crystal, symmetry, system, functional, remark, result, expt.
FeAl₅, #189, alternating spin-up and spin-down (101̄0) planes, DFT (r2SCAN), -, magnetic moment 0.00 μ_B/atom, -
Cu₃Ag₃Sn₂In₂, #6, -, PET-OMat-S (machine-learned potential), without LO-TO splitting, highest optical phonon frequency at Γ 171 1/cm, -
double perovskite Sr₂AlNbO₆, -, "(111)-plane biaxial strain: +2.25%, cell clamped out of plane", r²SCAN+rVV10, doubtful: the result may have an error that comes from the set-up or the analysis, electron effective mass 1.00 m_e, -
VTaMoIr, F-43m, -, PET-OMat-S (machine-learned potential), -, volume per atom 15.4 A^3/atom, -
AlSbSe, #11, -, r²SCAN+D3(BJ), -, directionally averaged hole effective mass (harmonic mean) 0.963 m_e; polycrystalline shear modulus in the Voigt-Reuss-Hill approximation 12.79 GPa; Hill Young's modulus EH 31.55 GPa; Hill-averaged Poisson ratio 0.233, -
TaMoSi₂C₄, #156, "P3m1 ordering, 30% unlike pairs", OFR2, -, mean density of states in a window of roughly ±0.4 eV centred on EF 0.423 states/eV per atom, -
Ge₂SiN₄, #122, -, hybrid DFT (HSE06), -, lattice constant a 6.708 Å; cell length c 6.591 Å; ρ 5.137 g/cm^3; average nearest-neighbour interatomic distance 1.767 Å; shortest Ge–X distance (X in the first shell) 1.842 Å; maximum first-shell bond length around germanium 1.842 Å, -
Ba₃GeO₄, #123, -, hybrid DFT (HSE06), -, calculated minimum direct energy gap 1.654 eV; median energy of optical transitions 6.987 eV, -
purple plague (AuAl₂), #225, -, LDA (VWN), -, mean density of states in a window of roughly ±0.2 eV centred on EF 0.305 states/eV per atom; mean magnitude of the group velocity on the Fermi surface 10.89 10⁵ m/s, -
Ga₃B₅N₆Sb₂, #6, under 2.5 GPa, PET-MAD-S 1.6 (machine-learned potential), doubtful: it relaxed to a cell whose proportions differ from the given one's by over 8%, volume per atom 12.7 A^3/atom, -
La₃Cu₂Sn₄, #12, -, vdW-DF3-opt1, -, calculated band gap 0.00 eV, -
ordered Sn₀.₅₆₂₅Si₀.₄₃₇₅, #156, -, DFT-PBEsol, -, mean density of states in a window of roughly ±0.4 eV centred on EF 0.183 states/eV per atom, -
Zn₆N, #162, lattice fixed to that of Cr₆N, DFT-PBEsol, -, average nearest-neighbour interatomic distance 1.946 Å; average distance from the Zn site to the atoms in its nearest-neighbour shell 1.946 Å, -
BaSrCo₄O₈, #147, -, hybrid DFT (HSE06), -, maximum local spin moment 3.061 μB, -
Ni₄RhAl₅, #123, -, DFT (r2SCAN), -, mean density of states in a window of roughly ±0.2 eV centred on EF 0.371 states/eV per atom, -
CoNi₇Si₂Ge₂, #6, -2% equibiaxial strain in (010), PET-OMat-S (machine-learned potential), -, volume per atom 11.2 A^3/atom, -
TiNbPd₈, #83, -, hybrid DFT (HSE06), -, mean density of states in a window of roughly ±0.2 eV centred on EF 0.624 states/eV per atom, -
Ti₄Mn₂Rh₄Au₂Al₃Ga, #42, [010] axis strained uniaxially by -3%, DFT-PBEsol, doubtful, energy relative to the unstrained structure 6.683 meV per atom, -
Ta2MoOs, Fm-3m, on the lattice of Ta2MoFe, DFT-PBEsol, -, "elastic constant C44 148.9 GPa; Hill-averaged Poisson ratio 0.299; speed of sound (longitudinal, polycrystalline) 5.756 km s⁻¹; aggregate shear-wave velocity VS 3.085 km s⁻¹; Debye temperature ΘD from the average sound velocity 415.4 K", -
In₂HfC, #194, -, hybrid DFT (HSE06), -, volume per atom 18.7 A^3/atom, -
sphalerite-type CdSe, -, -, CHGNet 0.3.0 (machine-learned potential), -, bulk elastic modulus 50 GPa, "CdSe (P63mc): bulk modulus = 54 GPa (polycrystal, 298 K)"
RuCo₄Ni, #156, -, MACE-MPA-0 (machine-learned potential), -, bulk elastic modulus 205 GPa, -
Zr3PdNi3Bi4, Pm, -, hybrid DFT (HSE06), -, mean density of states in a window of roughly ±0.4 eV centred on EF 0.321 states/eV per atom, -
Sc₆O, #162, -, DFT (LDA), -, calculated band gap 0.00 eV, -